Computed values

## Cs₃Ba₂US₆ (C2/m)
r2SCAN+rVV10 results
atomic volume: 33.5 Å³/atom

## Sc₃RhAl₃Sn₂ (P6̄2m)
r²SCAN results
optical dielectric constant (real part, 633 nm): 4.4
Im(ε) at 633 nm: 19

## Hf₃Zr₃NbN₈ (R3̄m)
r²SCAN results
ħω_p: 4.77 eV
RMS Fermi velocity: 6.02 ×10⁵ m/s
resistivity–mean free path product (ρλ): 14.2 ×10⁻¹⁶ Ω m²
lowest Drude plasma frequency: 4.70 eV
maximum plasma energy ħω_p: 4.91 eV
electrical resistivity times electron mean free path (ρ·λ) for transport along the best axis: 13.7 ×10⁻¹⁶ Ω m²

## CsK₂AgS₂ (Pnnm)
r2SCAN+rVV10 results
hole effective mass along the a axis: 1.6 m_0
hole effective mass along the b axis: 1.9 m_0
mh* along c: 16 m_0